{"compound": "LaTi2Ir3", "space_group": "P4/mmm", "method": "DFT (r2SCAN)", "calculated band gap [eV]": 0.00}
{"compound": "Ir₄P₄Te₃S", "space_group": "R3, rhombohedral", "system": "-1.5% isotropic strain within the (0001) plane", "method": "DFT-PBEsol", "E_strained − E_unstrained [meV per atom]": 7.661, "average in-plane stress (σ_xx + σ_yy)/2 (tensile > 0) [GPa]": -4.793}